Calculated properties

At the r²SCAN level, ZrF4 [P21/c] (remark: without LO-TO splitting) shows a highest optical phonon frequency at Γ of 650 cm⁻¹.
At the HSE06 level, KVWO6 [Cc] shows a theoretical minimum direct band gap of 3.86 eV.
According to r2SCAN+rVV10, K2SnSe3 [Cmc2_1] has an average volume per atom of 32.7 A^3/atom.
According to r²SCAN, Sr3BP3 [P6_3/m] has an average volume per atom of 27.3 A^3/atom.
At the r2SCAN+rVV10 level, antiperovskite Sr3SbN (remark: without LO-TO splitting) shows a highest optical phonon frequency at Γ of 253 cm⁻¹.
At the r²SCAN level, RbCaSb [P4/nmm] shows a r2SCAN high-frequency relative permittivity of 5.41.
At the PBEsol level, ScCuSn [P63mc] shows a resistivity of a square wire of width 8 nm at room temperature of 50.6 μΩ-cm.
At the harmonic phonons (r2SCAN+U, with PBE+U's Born charges) level, MgVO2 [P4/mmm] shows a lowest optical phonon frequency at Γ from r2SCAN+U (negative if imaginary) of 242 cm⁻¹, a highest zone-centre mode frequency from r²SCAN+U, neglecting LO–TO splitting of 510 cm⁻¹, a lowest phonon frequency at cell-doubling wave vectors (r2SCAN+U, negative if imaginary) of 161 cm⁻¹, a wavenumber of the largest imaginary mode at the r²SCAN+U level (written as negative, 0 if absent) of 0 cm⁻¹, a maximum phonon frequency (r2SCAN+U) of 678 cm⁻¹ and a ⟨ω_ph⟩ (r2SCAN+U) of 364 cm⁻¹.
At the a fit to the RPA's screening (on r2SCAN's bands) level, MgIn2Se4 (magnesium indium selenide) [Fd-3m] shows a screening parameter of 1.20 Å⁻¹.
According to r²SCAN, BaLa2SiN4 [I-42d] (remark: without LO-TO splitting) has a highest optical phonon frequency at Γ of 681 cm⁻¹.
At the r2SCAN with the coupling to phonons level, Li2Ca3C4 [I4/mmm] shows an electronic specific heat coefficient γ calculated with r2SCAN of 11.05 mJ/(mol K²).
According to PBE, IrGa3 [Pnma] has an average volume per atom of 16.7 A^3/atom.